Computed values

compound & case & functional & remark & desorption energy of both gaseous products [eV] \\
\hline
amorphous SiO2 with 4.1 Si-CH3 per nm² & etch step (*O)2Si(CH3)2 + HF(g) + H2O(g) → (*O)2SiF(CH3) + CH4(g) + H2O(g) (HF replacing CH3, with H2O as the proton's relay), at the Si that starts bonded to O at 1.64, O at 1.65, C at 1.84 and C at 1.85 Å, whose 1.85 Å bond breaks, 1.45 nm² cell & r2SCAN+rVV10 & not checked against measurements; a better way to the gas may need less; may include the release of crowding strain; one patch of a glass that a learned potential made; one site of one small amorphous model & 0.48 \\